Computed values

Calculations on the neutral molybdenum vacancy (next to 6 S) in ordered MoSSe0.5Te0.5 (space group #156) (24-site supercell, all Δμ = 0 relative to the elemental phases) with PBE+D3(BJ) yield an E_f of 6.57 eV.
With DFT-LDA, we obtain for a neutral O vacancy in Ge2CO2 (space group I-4m2) (25-atom cell, from the pure elements) (remark: doubtful: it includes the strain energy of another functional's geometry) an E_f of 3.99 eV.
With r²SCAN, we obtain for a neutral Ge vacancy (next to 1 C) in Ge2SiC (space group P3m1) (32-atom cell, from the pure elements) an E_f of 0.24 eV.
Calculations on the neutral selenium vacancy in a sheet of GaSe (36-atom supercell, Se-rich conditions) with GGA-PBEsol yield an E_f of 2.72 eV.